Computed values

formula & symmetry & case & theory & calculated band gap [eV] \\
\hline
RbLi2YCl6 & R-3 & (11-20) surface, 13.0 Å film & r²SCAN+rVV10 & 5.11 \\